compound; space group; functional; remark; highest zone-center phonon frequency [cm-1]
FeNi₂S₄; C2/m; r2SCAN; "doubtful; without LO-TO splitting"; 362
Al₄S₃Se; Cm; HSE06+D3(BJ); without LO-TO splitting; 508